Simulation summary

1. tetragonal Rb2OsCl4Br2 in I4/mmm, No. 139, (101) surface, 11.6 Å slab: DFT-LDA work function 5.33 eV
2. stannite CuZn2InS4 in I-42m, No. 121, (100) surface, 8.1 Å slab: HISS (remark: doubtful: it includes the strain energy of another functional's geometry) surface energy per unit area 1.12 J/m^2
3. monoclinic HgC4N2H4Br2 in C2/m, No. 12: r²SCAN+D3(BJ) length of lattice vector a 12.27 angstrom, cell parameter along the b axis 7.715 angstrom, lattice constant c 3.923 angstrom
4. BaSrCl4 in R-3m, (11-20) surface, 7.5 Å film: DFT (PBEsol) surface energy per unit area 0.30 J/m^2
5. monoclinic TaV5C6 in C2/m, No. 12, (010) surface, 13.3 Å slab: MS1 N(E) within ~0.2 eV of EF 0.481 states/eV per atom
6. NbPd2 in I4/mmm, (110) surface, 9.4 Å film: r²SCAN+rVV10 surface energy per unit area 2.17 J/m^2
7. monoclinic ordered ZnSnAs0.5Sb1.5 in C2, No. 5, Te_Sb defect (site 1 of 2), 1/12 substitution: HSE06 hybrid DFT calculated max. energy gap near EF 0.297 eV, calculated energy of the lowest unoccupied state relative to the highest occupied state 0.000 eV
8. In2Se, (001) film, about 9 Å thick, with Li for the outermost In: HSE12s calculated bandgap 0.00 eV
9. Co2Pt in C2/m: r2SCAN meta-GGA net spin moment 1.44 μB/atom
10. tetragonal ThOsSi3 in I4mm, No. 107: r²SCAN+SOC N(E) within ~0.4 eV of EF 0.328 states/eV per atom
11. 2H-WTe2, Cl_Te defect, 1/16 substitution: DFT (PBEsol) (remark: doubtful: it includes the strain energy of another functional's geometry) substitution energy E_sub -0.09 eV
12. In2Ga2BAs5 in I-4m2, (100) surface, 5.9 Å film: DFT (PBEsol) work function 4.82 eV
13. Y10Ga3As3 in P-62m: MACE-MPA-0 (machine-learned potential) c44 37.54 GPa, Poisson's ratio νH in the Hill approximation 0.239
14. Au5Ag4Ge in P4/mmm, (101) surface, 11.4 Å film: DFT (PBEsol) surface energy per unit area 1.08 J/m^2
15. FeW7B4 in Imma, middle pair: r2SCAN meta-GGA closest separation of the Fe atom pair 4.118 angstrom
16. monoclinic Ru4BeSn7 in Cm, No. 8, closely spaced impurity pair: r2SCAN meta-GGA (remark: doubtful) pair interaction energy (negative = attractive) -0.357 eV